Q: What does r²SCAN give for Sr4BiV6MoO22 (P1)?
A: The volume is 13.9 Å³/atom.

Q: What does HSE06+D3 give for SnIn2CdAs4 (I-42m)?
A: The volume is 27.2 Å³/atom.

Q: What does r²SCAN give for the (100) surface of La2Sb (I4/mmm)?
A: The work function is 2.91 eV.

Q: What does HSE06 (on a learned potential's structures, which DFT didn't relax again where its forces were small, with any size correction from that potential's own relaxations, and in HSE06's lattice) give for MnZnF6 (R-3)?
A: The migration barrier for F by vacancies along the easiest path, by HSE06 is 0.932 eV.

Q: What does r²SCAN give for Ta2ErN4 (Cmcm)?
A: The energy of formation is -1.60 eV/atom.

Task: estimate the HSE06 result for SnTb2Te (I4_1/amd).
Answer: volume 29.9 Å³/atom

Task: estimate the r²SCANh result for Zn2SiO4 (Pbca).
Answer: calculated band gap 4.34 eV
When Zn2SiO4 (willemite, R-3) is measured, the band gap is 5.4 eV.

Q: What does r²SCAN give for interstitial aluminum in MnP-type nickel monosilicide?
A: The change of the cell's net moment with one Al atom added is 0.00 μB.